DFT results

Compound & Space group & System & Functional & Remark & Result \\
\hline
ordered Zr$_{0.5}$Ti$_{0.5}$S$_{0.5}$Se$_{1.5}$ & P1 & - & optPBE-vdW & - & density of electronic states g(E) within roughly 0.4 eV on either side of the Fermi level 0.241 states/eV per atom \\
Nb$_{3}$Ti$_{4}$ & I4/mmm & (110) surface plane, film 9.2 angstroms in thickness & r2SCAN+D3(BJ) & - & density of electronic states g(E) within roughly 0.2 eV on either side of the Fermi level 1.457 states/eV per atom \\
ZnSr$_{2}$LaBa & Cmcm & - & vdW-DF3-opt1 & doubtful: it includes the strain energy of another functional's geometry & ΔE$_{f}$ 0.0 eV/atom \\
CuPt$_{3}$ & P4/mmm & (110) surface plane, film 3.9 angstroms in thickness & HSE06 hybrid DFT & doubtful & density of electronic states g(E) within roughly 0.2 eV on either side of the Fermi level 0.902 states/eV per atom \\
V4W3 & I4/mmm & (001) surface, 10.6 Å film & r2SCAN meta-GGA & - & density of electronic states g(E) within roughly 0.2 eV on either side of the Fermi level 1.210 states/eV per atom \\
AgPd$_{5}$ & P4/mmm & (110) surface plane, film 11.7 angstroms in thickness & HISS & - & electron work function 5.0 eV \\
Zn$_{2}$Cu$_{3}$Ta & P4/mmm & neutral Cu-on-Ta antisite, 24-atom supercell & r2SCAN+SOC & - & density of electronic states g(E) within roughly 0.4 eV on either side of the Fermi level 0.401 states/eV per atom \\
Pb5S2SeTe2 & C2 & Br substituting for S (site 1 of 2), 1 in 6 & PET-OMAD-S (machine-learned potential) & - & substitution energy E$_{sub}$ -0.4 eV \\
CuAg$_{2}$Co$_{2}$ & C2/m & (001) surface plane, film 11.0 angstroms in thickness & HSE06 hybrid DFT & doubtful: it includes the strain energy of another functional's geometry & surface energy per unit area 1.0 J/m^2 \\
CuFeAg$_{2}$As$_{2}$O$_{8}$ & P$\bar{4}$ & - & N12-SX & - & largest atomic spin magnetic moment 3.591 μB \\
Fe5BrO8 & Pmm2 & far pair & r2SCAN meta-GGA & doubtful: the run may have ended in a false, metastable or unconverged electronic or spin state & lattice parameter along the a axis 5.772 Å; lattice parameter b 6.132 Å; lattice constant c 8.671 Å; shortest Br···Br pair distance d$_{min}$ 4.853 Å \\
La3ScO6 & Amm2 & (010) surface, 4.7 Å film & HSE12s+SOC & - & EA 2.5 eV \\
GaTi$_{2}$C MAX phase & P6$_{3}$/mmc & vanadium substitutional on Ti, substituted fraction x = 1/16 & r2SCAN meta-GGA & - & density of electronic states g(E) within roughly 0.4 eV on either side of the Fermi level 0.353 states/eV per atom \\
HfLa$_{2}$O$_{5}$ & Cmcm & neutral La-on-Hf antisite, 48-atom supercell & r2SCAN+D3(BJ) & - & calculated widest gap in the density of states around E$_{F}$ 3.953 eV; calculated HOMO-LUMO gap 0.000 eV \\
ordered Zr$_{0.75}$Ti$_{0.25}$N & I4/mmm & - & HSE06 hybrid DFT & - & density of electronic states g(E) within roughly 0.4 eV on either side of the Fermi level 0.330 states/eV per atom \\
Cu$_{2}$SiTe$_{4}$ & I$\bar{4}$2m & - & PET-MAD-S 1.6 (machine-learned potential) & - & modulus of rigidity (Hill average) 9.98 GPa; E$_{VRH}$ 27.38 GPa; stiffness matrix element C11 40.56 GPa; stiffness matrix element C12 28.48 GPa; stiffness matrix element C13 33.54 GPa; stiffness matrix element C33 55.23 GPa \\
kesterite SnCu$_{2}$BeSe$_{4}$ & - & Bi substitutional on Sn, substituted fraction x = 1/4 & WC & doubtful: it includes the strain energy of another functional's geometry & substitution energy E$_{sub}$ 1.0 eV \\
Ti3TaCoAl5 & P4mm & neutral Al vacancy (site 5 of 5), 40-atom cell & r2SCAN meta-GGA & - & average outward movement of the atoms coordinating the defect site -0.005 Å; largest displacement of a host atom 0.048 Å \\
SnLa$_{2}$Ge$_{2}$ & P4/mbm & neutral Sn vacancy, 30-atom supercell & r2SCAN meta-GGA & - & density of electronic states g(E) within roughly 0.4 eV on either side of the Fermi level 0.422 states/eV per atom \\
YRh3Sn2 & P6mm & neutral Rh-on-Sn antisite, 36-atom cell, from the pure elements & DFT-LDA & doubtful: it includes the strain energy of another functional's geometry & formation energy 2.3 eV \\
Mg2Sc2Ag3 & R-3m & W substituting for Sc, 1 in 8 & r2SCAN-L & - & density of electronic states g(E) within roughly 0.4 eV on either side of the Fermi level 0.659 states/eV per atom \\
Ni$_{2}$MoSi$_{3}$ & Pmc2$_{1}$ & - & optPBE-vdW & - & cell volume per atom 13 Å3/atom \\
MgAgSn & F-43m & - & GGA-PBEsol & - & density of electronic states g(E) within roughly 0.4 eV on either side of the Fermi level 0.335 states/eV per atom \\
SnFeLa$_{2}$O$_{6}$ & R$\bar{3}$ & (11$\bar{2}$0) surface plane, film 11.6 angstroms in thickness & HSEsol & not the ground state & largest atomic spin magnetic moment 4.108 μB \\